Simulation summary

Formula & Space group & Case & Functional & Remark & Result \\
\hline
α-quartz SiO$_2$ & - & Hf-S pair ($\mathrm{Hf_{Si}}$–$\mathrm{S_{O}}$), charge +1, spin 1/2, about C1 symmetry, nucleus: S with 1 Si at 2.13 Å and 1 Hf at 2.74 Å, part of the defect and with the most spin & r2SCAN on HSE06 geometries & - & C$_Q$(³³S) -38.0 MHz; Voronoi spin population of the atom 0.852 electrons \\
Si & - & S-F pair ($\mathrm{S_{Si}}$–$\mathrm{F_{i}}$), charge 0, spin 1/2, about Cs symmetry, nucleus: S with 3 Si at 2.31 Å and 1 F at 2.47 Å, part of the defect, 2.31 Å from the atom with the most spin & DD-PBE0 on HSE06 geometries & probably depends on the cell's size; sensitive to the k-mesh & C$_Q$(³³S) 24.1 MHz; Voronoi spin population of the atom 0.034 electrons \\
monoclinic Ga$_2$O$_3$ & - & S-vacancy pair ($\mathrm{S_{O}}$–$\mathrm{V_{Ga}}$), charge 0, spin 1/2, on the Ga site with 4 O at a mean 1.84 Å and the O site with 3 Ga at a mean 1.87 Å, about C1 symmetry, nucleus: S with 1 O at 1.60 Å and 1 Ga at 2.30 Å, part of the defect and with the most spin & PBEsol on HSE06 geometries & a lower, rearranged state exists; the sign means little, as η is near 1 & C$_Q$(³³S) -34.3 MHz \\
4H-SiC & - & B-S pair ($\mathrm{B_{Si}}$–$\mathrm{S_{C}}$), 4H polytype, charge 0, spin 1/2, on the hexagonal site of C and the hexagonal site of Si, about Cs symmetry, nucleus: S with 1 B at 2.09 Å and 3 Si at 2.18 to 2.23 Å, part of the defect, 2.23 Å from the atom with the most spin & r2SCAN on HSE06 geometries & the cell is far too small for this state; sensitive to the k-mesh & C$_Q$(³³S) 2.87 MHz; Voronoi spin population of the atom 0.023 electrons \\
Ga1 N1 & - & S-vacancy pair ($\mathrm{S_{N}}$–$\mathrm{V_{Ga}}$), charge 0, spin 1, about C1 symmetry, nucleus: S with 3 Ga at 2.25 to 2.29 Å, part of the defect, 3.07 Å from the atom with the most spin & HSE06 & - & C$_Q$(³³S) 4.13 MHz; η$_Q$ 0.08; Voronoi spin population of the atom 0.055 electrons; integrated s spin density inside the atomic PAW sphere 0.008 electrons; atomic p spin population ρ$_p$ (PAW sphere) 0.035 electrons; d-orbital spin population in the atom's PAW sphere 0.001 electrons \\
cubic C & Fd$\bar{3}$m & Mg-S pair ($\mathrm{Mg_{C}}$–$\mathrm{S_{C}}$), charge -1, spin 1/2, about Cs symmetry, nucleus: S with 3 C at 1.71 to 1.84 Å and 1 Mg at 2.12 Å, part of the defect and with the most spin & HSE06 & this charge is never the stable one; probably depends on the cell's size; the sign means little, as η is near 1 & C$_Q$(³³S) -24.7 MHz; η$_Q$ 0.95 \\